Calculated properties

BeRbSbTe<sub>3</sub> (P2<sub>1</sub>/m) by r2SCAN+rVV10 → mean Bader basin volume (Rb) 29.2 Å³, mean Bader basin volume (Be) 3.4 Å³, mean Bader basin volume (Sb) 24.6 Å³, mean Bader basin volume (Te) 46.8 Å³
Pt<sub>9</sub>Ca<sub>3</sub>B<sub>2</sub>As (P-3m1) by r2SCAN → mean Bader basin volume (Ca) 12.5 Å³, mean Bader basin volume (Pt) 21.3 Å³, mean Bader basin volume (B) 5.5 Å³, mean Bader basin volume (As) 16.0 Å³
C7H6S5 (P-1) by r2SCAN+rVV10 → mean Bader basin volume (C) 9.8 Å³, mean Bader basin volume (H) 6.7 Å³, mean Bader basin volume (S) 25.5 Å³
Sn<sub>4</sub>RuMg (I4/mcm) by r2SCAN → mean Bader basin volume (Mg) 6.2 Å³, mean Bader basin volume (Ru) 21.8 Å³, mean Bader basin volume (Sn) 25.4 Å³
ZrMg<sub>3</sub> (P4/mmm) by r2SCAN → mean Bader basin volume (Mg) 16.4 Å³, mean Bader basin volume (Zr) 39.7 Å³
GaZn<sub>4</sub>Ba<sub>2</sub> (P2<sub>1</sub>/m) by r2SCAN → mean Bader basin volume (Ba) 29.7 Å³, mean Bader basin volume (Zn) 22.4 Å³, mean Bader basin volume (Ga) 30.0 Å³
SnNpCsSe<sub>3</sub> (P2<sub>1</sub>/m) by r2SCAN+rVV10 → mean Bader basin volume (Cs) 39.0 Å³, mean Bader basin volume (Np) 22.2 Å³, mean Bader basin volume (Sn) 25.6 Å³, mean Bader basin volume (Se) 39.1 Å³
VS4At (P-1) by r2SCAN+rVV10 → mean Bader basin volume (V) 8.7 Å³, mean Bader basin volume (S) 25.1 Å³, mean Bader basin volume (At) 46.0 Å³
Sr3Co2Sn7 (Cmmm) by r2SCAN → mean Bader basin volume (Sr) 19.5 Å³, mean Bader basin volume (Co) 17.6 Å³, mean Bader basin volume (Sn) 30.6 Å³
AlRhTm (Pnma) by r2SCAN → mean Bader basin volume (Tm) 15.3 Å³, mean Bader basin volume (Rh) 29.6 Å³, mean Bader basin volume (Al) 10.2 Å³
CuSc<sub>2</sub>Y (Cmcm) by r2SCAN → mean Bader basin volume (Y) 21.2 Å³, mean Bader basin volume (Sc) 18.4 Å³, mean Bader basin volume (Cu) 34.6 Å³
IrRh<sub>5</sub>V<sub>2</sub> (Amm2) by r2SCAN → mean Bader basin volume (V) 8.9 Å³, mean Bader basin volume (Rh) 14.7 Å³, mean Bader basin volume (Ir) 16.6 Å³
Rh<sub>7</sub>Ca<sub>4</sub>P<sub>6</sub> (Im-3m) by r2SCAN → mean Bader basin volume (Ca) 11.3 Å³, mean Bader basin volume (Rh) 17.0 Å³, mean Bader basin volume (P) 17.5 Å³
hexagonal TmFe4B (No. 191) by r2SCAN → mean Bader basin volume (Tm) 14.5 Å³, mean Bader basin volume (Fe) 13.2 Å³, mean Bader basin volume (B) 9.6 Å³
InCrVC (P-3m1) by r2SCAN → mean Bader basin volume (V) 10.2 Å³, mean Bader basin volume (Cr) 10.4 Å³, mean Bader basin volume (In) 22.2 Å³, mean Bader basin volume (C) 11.2 Å³
Rh<sub>2</sub>Hf (Cmmm) by r2SCAN → mean Bader basin volume (Hf) 12.4 Å³, mean Bader basin volume (Rh) 17.3 Å³